DFT results

HSE06 ΔSCF on r²SCAN+rVV10 geometries gives a surface Al atom (bonded to 5 O, and to S of the adsorbate; 2.0 Å below the adsorbate-free surface's top heavy atom) beside intact adsorbed MeSH on amorphous Al2O3 with 7.2 OH per nm² (coverage 0.90 per nm²) (remark: its lab check passed, but had no case like this; one small patch, and a learned potential made the glass; the surface is metastable, as it has a lower form) an Al 2p3/2 binding energy shift relative to the substrate peak of 0.64 eV.